Simulation summary

[r2SCAN] YB2 on a Ge(001) substrate: interfacial energy γ = 0.42 J m-2
[r2SCAN] C49-TiSi2 on an AlSb(110) substrate: interfacial energy γ = 0.98 J m-2
[r2SCAN] RhGa on a BAs(001) substrate: interfacial energy γ = 1.01 J m-2
[r2SCAN] Ti2N on a CdS(10-10) substrate: interfacial energy γ = 0.08 J m-2
[r2SCAN] TiAl3 on a β-Ga2O3(100) substrate: interfacial energy γ = -2.25 J m-2
[r2SCAN] Ru2B3 on a 6H-SiC(0001) substrate: interfacial energy γ = 1.05 J m-2
[r2SCAN] Hf3Si2 on a BeTe(110) substrate: interfacial energy γ = 1.06 J m-2
[r2SCAN] NiSi2 on GaAs(001): interfacial energy γ = 0.39 J m-2
[r2SCAN] PtAl2 on an α-Ga2O3(0001) substrate: interfacial energy γ = -2.53 J m-2
[r2SCAN] ScAs on Ge(111): interfacial energy γ = 0.37 J m-2
[r2SCAN] V2B3 on a SiGe(001) substrate: interfacial energy γ = 1.84 J m-2
[r2SCAN] ScRe2 on an AlN(0001) substrate: interfacial energy γ = 1.77 J m-2
[r2SCAN] Sb on a Si(110) substrate: interfacial energy γ = 0.51 J m-2
[r2SCAN] TaAl3 on CdTe(001): interfacial energy γ = 1.16 J m-2
[r2SCAN] ZrCu5 on a 3C-SiC(001) substrate: interfacial energy γ = 1.68 J m-2
[r2SCAN] Ti on a H-terminated diamond(111) substrate: interfacial energy γ = 1.18 J m-2